First-principles data

According to HSE06 on r2SCAN geometries, an In atom (with a share of the trapped electrons; neighbours O at 2.08, 2.22 and 2.28 Å; nearest metal Zn at 2.75 Å; 3.24 Å from the defect) at interstitial H (charge -1; as a hydroxyl; nearest metals Zn at 2.5 Å, Zn at 2.6 Å, Ga at 2.7 Å, Zn at 2.8 Å and Ga at 3.2 Å) in amorphous phase of InGaZnO4 (3 K/ps quench) (remark: such values missed their lab check, which had only other elements; a learned potential made the glass; metals trap two of the electrons, and in HSE06 such forms are almost never as stable as charge +1; includes a lasting rearrangement of the glass) has a ¹¹⁵In nuclear quadrupole coupling constant (C_Q) of -468 MHz and a quadrupolar asymmetry parameter ηQ of 0.68.